Simulation summary

At the r2SCAN level, amorphous Ni52Ir39Ta9 (remark: a learned potential made the glass) shows a mass density of 15.66 g/cc, an average atomic coordination of 11.9, a mean bond distance of 2.603 Å and an E_form of -0.00993 eV atom⁻¹.
At the r2SCAN+rVV10 level, amorphous Si50Ge29Al21 oxide (remark: a learned potential made the glass) shows a mass density of 2.758 g/cc, a Young's modulus (Y) of 60.0 GPa, a ⟨CN_cation⟩ of 4.06, a mean bond distance of 1.689 Å and an E_form of -2.61 eV atom⁻¹.
At the r2SCAN+rVV10 level, amorphous 87ZrO2·13Al2O3 (remark: a learned potential made the glass) shows a mass density of 5.058 g/cc, a Young's modulus (Y) of 150 GPa, a ⟨CN_cation⟩ of 6.07, a mean bond distance of 2.078 Å and an E_form of -3.57 eV atom⁻¹.
At the r2SCAN+rVV10 level, amorphous La47Al28Hf25 oxynitride with 44% N (remark: a learned potential made the glass) shows a mass density of 6.502 g/cc, a Young's modulus (Y) of 101 GPa, a ⟨CN_cation⟩ of 5.48, a mean bond distance of 2.285 Å and an E_form of -2.64 eV atom⁻¹.
According to r2SCAN with HSE06's shift, amorphous Ge36Sb34Te30 (remark: a learned potential made the glass) has a RI at 1550 nm of 5.350.
At the r2SCAN+rVV10 level, amorphous 50.4Y2O3·28.6HfO2·21.1ZrO2 (remark: a learned potential made the glass) shows a mass density of 6.037 g/cc, a Young's modulus (Y) of 120 GPa, a ⟨CN_cation⟩ of 6.31, a mean bond distance of 2.235 Å and an E_form of -3.81 eV atom⁻¹.
According to r2SCAN with HSE06's shift, amorphous Si93Zn7 oxide (remark: a learned potential made the glass) has a theoretical Eg (Tauc) of 6.49 eV and a RI at 633 nm of 1.483.
At the r2SCAN+rVV10 level, amorphous 54.2SiO2·19.4B2O3·19.4P2O5·6.9BaO (remark: a learned potential made the glass) shows a mass density of 2.432 g/cc, a Young's modulus (Y) of 44.1 GPa, a ⟨CN_cation⟩ of 3.97, a mean bond distance of 1.655 Å and an E_form of -2.67 eV atom⁻¹.
At the r2SCAN+rVV10 level, amorphous Sb59Se41 (remark: a learned potential made the glass) shows a mass density of 5.546 g/cc, a Young's modulus (Y) of 22.5 GPa, an average atomic coordination of 2.73, a mean bond distance of 2.745 Å and an E_form of -0.0639 eV atom⁻¹.
At the r2SCAN with HSE06's shift level, amorphous Zn38Sn34In28 oxide (remark: a learned potential made the glass) shows a RI at 633 nm of 2.098.
At the r2SCAN level, amorphous Ni46Al29W25 (remark: a learned potential made the glass) shows a mass density of 10.35 g/cc, an average atomic coordination of 12.4, a mean bond distance of 2.636 Å and an E_form of -0.140 eV atom⁻¹.
At the r2SCAN level, amorphous Co56Zr11Hf9B24 (remark: a learned potential made the glass) shows a mass density of 8.872 g/cc, a mean bond distance of 2.519 Å and an E_form of -0.183 eV atom⁻¹.
At the r2SCAN with HSE06's shift level, amorphous Ge7As15Se78 (remark: a learned potential made the glass) shows a RI at 1550 nm of 2.660.
At the r2SCAN level, amorphous Hf77Ti23 oxide (remark: a learned potential made the glass) shows a static dielectric constant ε0 of 21.7.
At the r2SCAN+rVV10 level, amorphous 50La2O3·50Nb2O5 (remark: a learned potential made the glass) shows a mass density of 5.486 g/cc, a Young's modulus (Y) of 72.9 GPa, a ⟨CN_cation⟩ of 6.54, a mean bond distance of 2.274 Å and an E_form of -3.35 eV atom⁻¹.
At the r2SCAN level, amorphous Si60B40 oxynitride with 46% N (remark: a learned potential made the glass) shows a static dielectric constant ε0 of 4.92.
According to r2SCAN+rVV10, amorphous (ZnO)0.63(Ga2O3)0.205(In2O3)0.164 (remark: a learned potential made the glass) has a mass density of 5.842 g/cc, a Young's modulus (Y) of 105 GPa, a ⟨CN_cation⟩ of 4.62, a mean bond distance of 2.007 Å and an E_form of -1.76 eV atom⁻¹.
According to r2SCAN with HSE06's shift, amorphous 88.3ZnO·11.7Al2O3 (remark: a learned potential made the glass) has a RI at 633 nm of 1.930.
According to r2SCAN+rVV10, amorphous Si0.66Ca0.18B0.16O0.52N0.813 (remark: a learned potential made the glass) has a mean bond distance of 1.869 Å and an E_form of -1.81 eV atom⁻¹.
According to r2SCAN, amorphous Fe68Si11P21 (remark: a learned potential made the glass) has a mass density of 6.746 g/cc, an average atomic coordination of 11.6, a mean bond distance of 2.537 Å and an E_form of -0.151 eV atom⁻¹.
At the r2SCAN level, amorphous 64.7SiO2·17.6P2O5·17.6ZrO2 (remark: a learned potential made the glass) shows a static dielectric constant ε0 of 5.52.
At the r2SCAN+rVV10 level, amorphous Al55Hf45 oxide (remark: a learned potential made the glass) shows a mass density of 6.491 g/cc, a Young's modulus (Y) of 156 GPa, a ⟨CN_cation⟩ of 5.45, a mean bond distance of 1.966 Å and an E_form of -3.46 eV atom⁻¹.
According to r2SCAN with HSE06's shift, amorphous Al0.64Y0.19La0.17O0.6N0.6 (remark: a learned potential made the glass) has a theoretical Eg (Tauc) of 3.85 eV and a RI at 633 nm of 2.086.
At the r2SCAN with HSE06's shift level, amorphous Si0.93Al0.07O0.122N1.229 (remark: a learned potential made the glass) shows a theoretical Eg (Tauc) of 4.73 eV and a RI at 633 nm of 1.997.